Computed values

Experiment gives TlSe (I4/mcm) a formation enthalpy of -14.57 kcal/mol (298 K). According to PBEsol, tetragonal TlSe in I4/mcm has a formation energy of -0.25 eV per atom. According to r2SCAN+rVV10, a sheet of GeCr2SiTe6 in R3 (1 layer) (remark: doubtful: it includes the strain energy of another functional's geometry) has a formation energy of -0.23 eV per atom. According to PBE, Ba5SrGaBiO2 in Pmm2, #25 has a formation energy of -1.35 eV per atom. At the PBEsol level, a two-dimensional crystal of BiSb3Te2Se4 shows a formation energy of -0.20 eV per atom. According to r2SCAN, InGaAlBN4 in Pm, #6 (remark: doubtful: it includes the strain energy of another functional's geometry) has a formation energy of -0.63 eV per atom. At the r2SCAN level, Ga4PN3 in Cm, #8 shows a formation energy of -0.07 eV per atom. According to r2SCAN, TaNbAsP in Pc has a formation energy of -0.87 eV per atom. According to PBEsol, HfZrTi2Ge4Si4 in C222, #21 has a formation energy of -0.57 eV per atom. According to PET-OMat-S (machine-learned potential), CrGeTe2 in Pnnm, #58 has a formation energy of 0.00 eV per atom. According to PBEsol, NaLaZr2O6 in I-42m has a formation energy of -3.22 eV per atom. According to PET-OMAD-S (machine-learned potential), InGaAl4P4As2 in C2, #5 has a formation energy of -0.44 eV per atom. Experimentally, InSb (F-43m) has a formation enthalpy of -29.3 kJ/mol (zincblende, 298 K). According to r2SCAN, InSb-I (remark: doubtful: it includes the strain energy of another functional's geometry) has a formation energy of -0.24 eV per atom. According to r2SCAN, Cd4Hg4SSeTe6 in Pmm2, #25 has a formation energy of -0.39 eV per atom. According to PBEsol, Zr3Zn in P6_3/mmc, #194 has a formation energy of -0.11 eV per atom. At the r2SCAN level, TiNbGeSi3 in C2, #5 shows a formation energy of -0.47 eV per atom. According to vdW-DF-C09, NbWTe4 in Cm, #8 (remark: doubtful: it includes the strain energy of another functional's geometry) has a formation energy of -0.18 eV per atom.